Simulation summary

KGaAl₂SnP₄(10-17) (space group P3m1, No. 156)
functional: r2SCAN+rVV10
remark: may be polar
specific surface energy: 0.91 J/m²

Pb3Re3O11 (space group Pn-3), (111) surface
functional: DFT (r2SCAN)
specific surface energy: 0.25 J/m²

Sc₂Zr₂GeO₆(BO₃)₂(112) (space group C2, No. 5)
functional: DFT (r2SCAN)
specific surface energy: 1.30 J/m²

wurtzite ZnTe (space group P63mc), (10-10) surface
functional: DFT (r2SCAN)
specific surface energy: 0.28 J/m²
measured: ZnTe (F-43m): surface energy = 0.56 J/m² ((110) face, fracture energy, fracture experiments)

KF(11-24) (space group P6₃/mmc, No. 194)
functional: DFT (r2SCAN)
specific surface energy: 0.35 J/m²

KFeS₂(20-1) (space group C2/m, No. 12)
functional: DFT (r2SCAN)
specific surface energy: 0.11 J/m²

LaGaC3 (space group P6/mmm), (0001) surface
functional: DFT (r2SCAN)
specific surface energy: 0.71 J/m²

SrPdO₃(101) (space group Pnma, No. 62)
functional: r2SCAN+rVV10
remark: may be polar
specific surface energy: 1.51 J/m²